Computed values

r²SCAN+rVV10 predicts that ScCuIn (F-43m) (same cell size and shape as ScZnIn) has an electronic density of states near the Fermi level (within about 0.2 eV) of 1.082 states/eV per atom and a ⟨vF⟩ of 2.908 10⁵ m/s.
r2SCAN gives HfZrO4 (Pc) (+1% biaxial strain in the (001) plane, other dimensions held) an elastic strain energy of 3.737 meV per atom and a direction-averaged in-plane stress σip (positive for tension) of 5.236 GPa.
HSE06+D3(BJ) predicts that PtPdTe3S (P3m1) has a bulk modulus K of 91 GPa.
PBEsol+D3 gives Ba2La2InGa3Al4 (I4mm) an electronic density of states near the Fermi level (within about 0.4 eV) of 0.728 states/eV per atom.
r²SCAN+SOC predicts that Ti4Si3Ge (Cmmm) has a mean atomic volume of 14.8 Å³ per atom.
HSE06 predicts that Tl6Si5 (R-3c) (remark: without LO-TO splitting) has a highest phonon wavenumber at q = 0 (without LO–TO splitting) of 420 cm-1.
r2SCAN gives Li3Lu2ScTe6 (P-31m) a computed band gap of 1.11 eV.
r2SCAN predicts that KYTe2 (R3m) has a lowest zone-center optical phonon frequency (negative if imaginary) of 85.42 cm-1, a κl,avg (300 K) of 2.917 W/(m·K), a κph(300 K) perpendicular to the c axis of 3.610 W/(m·K), a lattice contribution to the c-axis thermal conductivity at 300 K of 1.533 W/(m·K) and a directionally averaged lattice thermal conductivity at 300 K without isotope scattering of 2.965 W/(m·K).